Nb3GaC (space group Cmcm) / r2SCAN / modulus of rigidity 99 GPa / tensile modulus 256 GPa
Ni3Fe2LiSb3 (space group Imm2, orthorhombic) / r2SCAN / modulus of rigidity 52 GPa / tensile modulus 135 GPa
LuMnCoSi2 (space group P4/nmm) / PBEsol / modulus of rigidity 90 GPa / tensile modulus 227 GPa
TiMn2O6 (space group P42/mnm, tetragonal) / r²SCAN+U / modulus of rigidity 123 GPa / tensile modulus 314 GPa